{"compound": "Co3Ni2Si10", "space_group": "R-3m", "system": "-2.4% biaxial strain in the (11-20) plane", "method": "GFN1-xTB (tight binding)", "cell volume per atom [Å3/atom]": 13.8}
{"compound": "CSi3", "space_group": "R3m", "method": "DFT-PBE", "cell volume per atom [Å3/atom]": 14.8}